Computed values

- Ba₂NiP(112̄0) (R3m), 8.2 Å film: r²SCAN (remark: doubtful: it includes the strain energy of another functional's geometry) surface energy 0.47 J/m^2
- CdInSbS(112̄0) (R3m), 4.4 Å film: r2SCAN+SOC (remark: doubtful: it includes the strain energy of another functional's geometry) surface energy 0.30 J/m^2
- Cu₇Al₃(100) (C2/m), 12.8 Å film: SevenNet-l3i5 (machine-learned potential) surface energy 1.65 J/m^2
- cadmium sulphide(101) (P4₂/mnm), 10.7 Å film: PET-MAD-S 1.6 (machine-learned potential) surface energy 0.47 J/m^2